Computed values

When Nb on Hf's site next to a vacancy of O in monoclinic HfO2 [P21/c] (charge 0, spin 1/2, on the O site with 4 Hf at a mean 2.20 Å, about C1 symmetry, nucleus: O with 1 Nb at 2.04 Å and 2 Hf at 2.05 to 2.11 Å, 2.04 Å from the atom with the most spin) is calculated with PBEsol on HSE06 geometries (remark: the sign means little, as η is near 1), the oxygen-17 quadrupole coupling constant (QCC) is 1.30 MHz. We ran r²SCAN on HSE06 geometries on the point defect Au_Hf in hafnium zirconium oxide HfZrO₄ [Pc, No. 7] (polar orthorhombic phase, Hf and Zr in alternate (001) planes, charge 0, spin 1/2, about C1 symmetry, nucleus: O with 2 Zr at 2.07 to 2.16 Å and 1 Hf at 2.12 Å, 4.45 Å from the atom with the most spin) and found that its oxygen-17 quadrupole coupling constant (QCC) is -1.66 MHz and its N↑ − N↓ in the atom's Voronoi cell is 0.057 electrons. When the S_O-B_Si complex in α-quartz SiO₂ (charge 0, spin 1/2, about C1 symmetry, nucleus: O with 2 Si at 1.61 Å, 3.02 Å from the atom with the most spin) is calculated with r²SCAN on HSE06 geometries, the oxygen-17 quadrupole coupling constant (QCC) is -5.10 MHz and the N↑ − N↓ in the atom's Voronoi cell is 0.018 electrons. When N on O's site next to Ti on Zr's site in monoclinic ZrO2 [P21/c] (charge +2, spin 1/2, on the O site with 3 Zr at a mean 2.09 Å, about C1 symmetry, nucleus: O with 1 Ti at 1.94 Å and 2 Zr at 2.14 to 2.23 Å, 2.47 Å from the atom with the most spin) is calculated with r²SCAN on HSE06 geometries, the oxygen-17 quadrupole coupling constant (QCC) is -1.59 MHz and the N↑ − N↓ in the atom's Voronoi cell is 0.059 electrons. We ran r²SCAN on HSE06 geometries on the V_O-Mg_Al complex in theta-Al₂O₃ (charge 0, spin 1/2, on the O site with 3 Al at a mean 1.83 Å and the Al site with 6 O at a mean 1.93 Å, about C1 symmetry, nucleus: O with 3 Al at 1.80 to 1.95 Å and 1 Mg at 2.10 Å, 4.24 Å from the atom with the most spin) (remark: this charge is never the stable one) and found that its oxygen-17 quadrupole coupling constant (QCC) is -2.15 MHz and its N↑ − N↓ in the atom's Voronoi cell is 0.018 electrons. When the point defect Pd_Ti in rutile (TiO₂) (charge +1, spin 1/2, about C1 symmetry, nucleus: O with 1 Pd at 1.94 Å and 2 Ti at 2.16 to 2.19 Å, with the most spin) is calculated with r²SCAN on HSE06 geometries (remark: a lower, rearranged state exists), the oxygen-17 quadrupole coupling constant (QCC) is -6.14 MHz and the N↑ − N↓ in the atom's Voronoi cell is 0.629 electrons. When the point defect Re_Zn in wurtzite ZnO [P6₃mc, No. 186] (charge +3, spin 1, about C3v symmetry, nucleus: O with 4 Zn at 1.93 to 1.99 Å, 3.99 Å from the atom with the most spin, mean of 6 alike) is calculated with r²SCAN on HSE06 geometries, the oxygen-17 quadrupole coupling constant (QCC) is -0.35 MHz and the N↑ − N↓ in the atom's Voronoi cell is 0.003 electrons. When the Ti_Hf-Al_Si complex in hafnon (HfSiO₄) (charge +2, spin 3/2, about C1 symmetry, nucleus: O with 1 Si at 1.66 Å and 1 Hf at 2.11 Å, 3.49 Å from the atom with the most spin) is calculated with r²SCAN on HSE06 geometries, the oxygen-17 quadrupole coupling constant (QCC) is -8.55 MHz and the N↑ − N↓ in the atom's Voronoi cell is 0.552 electrons. We ran DD-PBE0 on HSE06 geometries on the point defect Sb_Ga in beta-Ga₂O₃ (charge +1, spin 1/2, on the Ga site with 6 O at a mean 2.00 Å, about Cs symmetry, nucleus: O with 3 Ga at 1.89 to 2.15 Å and 1 Sb at 2.09 Å, 2.09 Å from the atom with the most spin) (remark: this charge is never the stable one; the sign means little, as η is near 1) and found that its oxygen-17 quadrupole coupling constant (QCC) is 2.16 MHz.